Simulation summary

an isolated pair of neutral Tc and Ir atoms, lowest electronic state found, spin-unrestricted | scalar-relativistic r2SCAN | excess of α over β electrons at an interatomic distance of 1.5 Å 2 | excess of α over β electrons at an interatomic distance of 1.6 Å 2 | excess of α over β electrons at an interatomic distance of 1.8 Å 2 | excess of α over β electrons at an interatomic distance of 2 Å 4
1T-HfS2 (P-3m1), Cr on Hf's site, in the growth that favours it most, with chemical potentials relative to the elements of -2.43 eV for Cr and -5.1 eV for Hf | r2SCAN+rVV10 with HSE06 band edges (remark: not checked against measurements) | charge-state -1 formation energy (EF at the VB maximum) 1.26 eV | defect formation energy at mid-gap 0.33 eV